DFT results

## reaction Si2H6* → 2 SiH3* on Si-terminated CoSi2(111) precovered with 3.4 acac per nm², 1.49 nm² cell, acac: acetylacetonate
harmonic transition-state theory on optB88-vdW//rev-vdW-DF2 results
remark: the same calculation in rev-vdW-DF2 missed its lab check on clean surfaces' barriers; the layer has a lower arrangement that the search missed; the barrier may be too high, as the path starts above the reactants' lowest state; the surface itself rearranges; the layer rearranges into a higher form than its reference, and a lower one may exist; the barrier may be too low, as DFT didn't follow the whole path
log₁₀ of the forward rate constant k_f (s⁻¹) at 200 °C: -5.7
log₁₀ of the forward rate constant k_f (s⁻¹) at 300 °C: -2.7
log₁₀ of the forward rate constant k_f (s⁻¹) at 400 °C: -0.5
log10 of the unblocked reaction probability per gas-surface encounter at 300 °C (no blocking by the layer): -14.4

## alpha-Al2O3 (space group R-3c), Ga on Al's site next to Zn on Al's site, charge -1
r²SCAN results
remark: such values missed their lab check
initial-state O 1s BE shift vs. pristine bulk (one atom, 1.4 Å from defect center): -0.64 eV
initial-state O 1s BE shift vs. pristine bulk (one atom, 1.5 Å from defect center): -0.67 eV
initial-state O 1s BE shift vs. pristine bulk (one atom, 2.3 Å from defect center): -0.38 eV
initial-state O 1s BE shift vs. pristine bulk (one atom, 2.4 Å from defect center): -0.89 eV
oxygen 1s initial-state core-level shift (CLS) in binding energy with respect to the pristine crystal, for the one atom with the lower value among 2 inequivalent types 2.6 Å from the center of the defect: -0.67 eV
initial-state O 1s core-level shift (CLS, binding-energy scale) from pristine bulk for one atom in the shell 2.6 Å from the defect center, higher in value of the shell's 2 site classes: -0.16 eV

## a shorted capacitor of polar (Pca21) ZrO2 (001) between Ir(110) electrodes, 8 cation planes thick, fcc Ir strained to fit the film, abrupt single-domain model, polarization counted from cubic fluorite, polarized from bottom to top, with one O moved from the film's outermost layer into the electrode at the top interface, one per 80 Å², neutral cell, planes counted from the interface that the polarization points away from
r2SCAN+rVV10 results
remark: not checked against measurements; an electrode reconstructed; the defect may be spread over several sites
Fermi-level-referenced band shift from the defect at cation plane 1: -0.04 eV
Fermi-level-referenced band shift from the defect at cation plane 2: -0.03 eV
Fermi-level-referenced band shift from the defect at cation plane 3: -0.01 eV
Fermi-level-referenced band shift from the defect at cation plane 4: 0.00 eV
Fermi-level-referenced band shift from the defect at cation plane 5: 0.01 eV
Fermi-level-referenced band shift from the defect at cation plane 6: 0.01 eV

## TaC (space group Fm-3m), dissolved Be, rich limits set by the pure elements or spontaneous vacancies, ignoring other compounds
optB86b-vdW on r2SCAN geometries results
remark: the same calculation in r2SCAN missed its lab check; this route is in doubt
activation energy for Ta-vacancy-mediated diffusion at equilibrium under Ta-rich conditions, referenced to the most stable site: 8.11 eV
equilibrium E_a for Ta-vacancy-assisted diffusion from the ground-state site, C-rich: 6.73 eV

## amorphous indium zinc oxide with an atomic In:Zn ratio of 1:5, O atom (bonded to 1 In and 3 Zn at 1.91 to 2.16 Å), pristine, quenched model 6
r2SCAN with semicore states results
remark: such values missed their lab check; a learned potential made the glass
¹⁷O QCC (C_Q): -0.73 MHz

## hexagonal La2O3 (space group P-3m1), Zr on La's site next to interstitial O, charge 0, spin 1/2, about Cs symmetry, nucleus: La with 7 O at 2.37 to 2.72 Å, 2.42 Å from the atom with the most spin
PBEsol on HSE06 geometries results
remark: this charge is never the stable one
N↑ − N↓ in the atom's Voronoi cell: 0.019 electrons

## wurtzite-phase Al0.75Y0.25N (0001) layer between two grounded Co (0001) contacts, thickness: 8 cation planes, alloy ordering: zigzag chains of the minority cation, electrodes: hcp Co strained to the film, model: abrupt, single-domain
RPBE on r2SCAN+rVV10 geometries results
remark: not checked against measurements
out-of-plane electric field in the film (negative when opposite to the polarization): 1.4 MV/cm

## single Ga atom adsorbed on Fe(100)
r2SCAN+rVV10 results
remark: this method missed its lab check on barriers
lowest-barrier direction's hop activation energy: 0.922 eV
activation barrier for atomic exchange between the adatom and the surface layer: 1.037 eV

## HZO (HfZrO4) (space group Pc), Y_{Hf}–W_{Hf} pair, ordered alloy, ground-state structure in each charge state
HSE results
remark: the supercell may bias an open shell's anisotropy; not checked against measurements
lowest of the three principal elastic dipole components, charge -1, Fermi level pinned to the VBM (positive = lattice dilation): 2.9 eV
intermediate principal value of the force dipole tensor (elastic dipole, positive for dilation of the crystal) in the -1 charge state, E_F at the valence band top: 6.4 eV
maximum principal elastic dipole, charge -1, E_F − E_VBM = 0 (positive for expansion): 9.9 eV

## V_O–2F complex near the o-Hf0.5Zr0.5O2(100)/a-Al2O3 interface, 0.0 Å from interface 1 on the amorphous Al2O3 side
TASK results
remark: one site in one model; the glass itself may hold the carrier; includes a wider rearrangement of the stack; involves a charge at which the stack's own anions bond to each other; the same calculation in HSE06 missed its lab check
trap level E_t(+2/0) referenced to E_V of orthorhombic Hf0.5Zr0.5O2: 0.66 eV

## amorphous gallium zinc oxide with an atomic Ga:Zn ratio of 2:1, O atom (neighbours Ga at 1.85 Å (which has 4 O), Ga at 1.87 Å (3 O), Zn at 2.15 Å (5 O); 3.6 Å from the defect) at an O vacancy holding one H (charge 0; as H on metal; the missing O was bonded to 2 Ga and 1 Zn; nearest metals Ga at 1.8 Å, Ga at 1.9 Å, Zn at 3.3 Å, Ga at 3.3 Å and Ga at 3.3 Å)
LAK on r2SCAN geometries results
remark: a learned potential made the glass; the structure isn't a minimum in HSE06; it may ionize in a larger cell; this form is never the stable one in HSE06
s-orbital spin population in the atom's PAW sphere: 0.007 electrons
spin-up minus spin-down p occupancy of the atom's PAW sphere: 0.065 electrons

## m-zirconium oxide, Cl_{O}–C_{O} pair, charge -2, spin 1/2, on the O site with 4 Zr at a mean 2.21 Å and the O site with 3 Zr at a mean 2.09 Å, about C1 symmetry, nucleus: Zr with 7 O at 2.02 to 2.31 Å, 3.27 Å from the atom with the most spin
r2SCAN on HSE06 geometries results
remark: not checked against measurements
quadrupolar coupling constant of ⁹¹Zr: -19.9 MHz